orthorhombic CoZnSn (space group Ama2, no. 40)
functional: r²SCAN
remark: doubtful: a missing or small moment may come from starting with too little spin, or none
formation energy: 0.06 eV atom⁻¹

tetragonal MgAu₂Sn (space group P4/mmm, no. 123), neutral boron at an interstitial site (Bᵢ), 32-atom host supercell, chemical potentials taken from the elemental phases
functional: r²SCAN
ΔE_f: 2.25 eV

tetragonal Ti₂Mo₂Ru (space group I4/mmm, no. 139)
functional: r²SCAN
V/N: 15.2 Å^3/atom

monoclinic LiScI₄ (space group C2/m, no. 12), tellurium substitutional on iodine (Te_I) (next to 1 Li and 2 Sc), 1 in every 24 substituted
functional: rVV10
total spin magnetic moment of the cell: 1 μ_B
highest spin magnetic moment among all atomic sites: 0.423 μ_B

monoclinic Sr₃Al₂As₄ (space group C2/c, no. 15), cadmium substitutional on aluminum (Cd_Al), 1 in every 8 substituted
functional: r²SCAN
computed max. energy gap near E_F: 1.515 eV
computed energy gap between occupied and unoccupied states: 0.000 eV

BaH2TeO2F4 (space group Pmn21), (100) surface, 8.2 Å film
functional: r²SCAN
surface formation energy: 0.22 J m⁻²

tetragonal La₂Rh₄AgSb₃ (space group P-4m2, no. 115), neutral lanthanum-site vacancy (V_La), cell size N_atoms = 30
functional: vdW-DF3-opt2
N(E) within ~0.4 eV of E_F: 0.659 states/eV per atom

tetragonal TaMo₈ (space group I4/mmm, no. 139)
functional: EAM (force field)
Hill shear modulus: 116.2 GPa
aggregate Young's modulus Y (VRH): 302.8 GPa
elastic stiffness coefficient c11: 423.3 GPa
elastic stiffness coefficient c12: 172.0 GPa
elastic stiffness coefficient c13: 171.3 GPa
elastic stiffness coefficient c33: 420.4 GPa

tetragonal InGa₄P₂As₃ (space group I-4m2, no. 119)
functional: GGA-PBEsol
S-wave velocity of the polycrystalline material: 2.908 km s⁻¹
Debye temperature (elastic): 339.8 K

orthorhombic RbCuO₂ (space group Cmcm, no. 63), (100) face, 7.3 Å thin film
functional: HSE
surface formation energy: 0.24 J m⁻²

orthorhombic Mg₂LaNbN₄ (space group Pmn2₁, no. 31), sulfur substitutional on nitrogen (S_N) (site 3 of 3), 1 in every 16 substituted
functional: HSE
computed max. energy gap near E_F: 1.850 eV
computed energy gap between occupied and unoccupied states: 0.942 eV
total spin magnetic moment of the cell: 1 μ_B
highest spin magnetic moment among all atomic sites: 0.249 μ_B

triclinic Cs₂ThH₂S₄ (space group P-1, no. 2), (110) face, 6.5 Å thin film
functional: optPBE-vdW
ionization potential (IP): 4.80 eV

hexagonal CaPd₂Sn (space group P6₃/mmc, no. 194), neutral palladium-site vacancy (V_Pd), 32-atom host supercell, chemical potentials taken from the elemental phases
functional: GGA-PBEsol
ΔE_f: 1.09 eV

monoclinic In₃PAs₂ (space group P2₁, no. 4), neutral indium-site vacancy (V_In) (site 2 of 3), 24-atom host supercell, chemical potentials taken from the elemental phases
functional: OFR2
remark: doubtful: it includes the strain energy of another functional's geometry
ΔE_f: 3.97 eV

Sn3Pb5S2Se4Te2 (space group I4/mmm)
functional: LDA
remark: doubtful: it includes the strain energy of another functional's geometry
mixing energy relative to Sn₄SSe₂Te and Pb₄SSe₂Te in the P4/mmm structure: 9.114 meV/atom

cubic NaBa₂RuO₆ (space group Fm-3m, no. 225), (110) face, 11.6 Å thin film
functional: r2SCAN+rVV10
remark: doubtful: it includes the strain energy of another functional's geometry
surface formation energy: 0.88 J m⁻²

cubic CaSnF₆ (space group Fm-3m, no. 225), (001) face, 12.7 Å thin film
functional: GGA-PBEsol
electron affinity: 4.15 eV

hexagonal MnFe₆Ga (space group P-6m2, no. 187)
functional: GGA-PBEsol
remark: doubtful
S-wave velocity of the polycrystalline material: 3.485 km s⁻¹
Debye temperature (elastic): 521.4 K

Sc5HfAg4 (space group P4/mmm)
functional: PET-MAD-S 1.6 (machine-learned potential)
V/N: 20.7 Å^3/atom

Nb3Au (space group Pm-3n), Li substituting for Nb, 1 in 24
functional: r²SCAN
substitution energy: 0.48 eV

tetragonal IrRh₄In₅ (space group P4/mmm, no. 123), (110) face, 8.8 Å thin film
functional: HSE
computed band gap: 0.00 eV

triclinic Ag₃Ga₂AlSeS₅ (space group P1, no. 1)
functional: PET-OMat-S+D3(BJ) (machine-learned potential)
formation energy: -0.62 eV atom⁻¹

hexagonal CoCuSn₂ (space group P-6m2, no. 187), neutral tin antisite on the copper site (Sn_Cu), cell size N_atoms = 32
functional: r²SCAN
N(E) within ~0.4 eV of E_F: 0.665 states/eV per atom

ZrTi3C2S2 (space group P3m1), (11-20) surface, 6.5 Å film
functional: HSE
computed band gap: 0.00 eV